Simulation summary

Crystal; System; Functional; Remark; Result
oxygen vacancy with 2 incorporated hydrogen atoms near the interface of amorphous Al2O3 on amorphous InGaZnO4; depth in a-InGaZnO4 = 0.7 Å, relative to interface 2; TASK; "one site in one model; a metastable level in HSE06; the glass itself may hold the carrier; the same calculation in HSE06 missed its lab check"; thermodynamic transition level ε(+1/0) relative to the valence band maximum of amorphous InGaZnO4 0.48 eV
near-interface oxygen vacancy in a-SiO2/a-InGaZnO4; 0.1 Å from interface 2 in a-SiO2, coordinated by 2 In and 1 Si; HISS; "one site in one model; a metastable level in HSE06; a nearby site is lower; a lower state of another sort isn't counted; the same calculation in HSE06 missed its lab check"; thermodynamic transition level ε(+2/+1) relative to the valence band maximum of amorphous InGaZnO4 3.23 eV
an O vacancy near the interface of amorphous HfO2 on amorphous InGaZnO4; 0.7 Å into the amorphous InGaZnO4 from interface 1, at a site bonded to 1 Hf + 1 In + 1 Zn; DFT (r2SCAN); "one site in one model; one charge is only metastable; the glass itself may hold the carrier; a nearby site is lower; a lower state of another sort isn't counted; a lower structure may be missing; the same calculation in HSE06 missed its lab check"; "thermodynamic transition level ε(+2/+1) relative to the valence band maximum of amorphous InGaZnO4 1.77 eV; thermodynamic transition level ε(+2/0) relative to the valence band maximum of amorphous InGaZnO4 1.57 eV"